DFT results

| Compound | Symmetry | Case | Theory | Result |
|---|---|---|---|---|
| tetragonal Rh4MoAl5 | P4/mmm, No. 123 | at the lattice parameters of Ti5MoRh4 | DFT (r2SCAN) | B_0 129 GPa |
| Fr3RbCu4 | Pmmm | -1% biaxial strain in the (001) plane | r2SCAN0 | cell volume per atom 41.6 A^3/atom |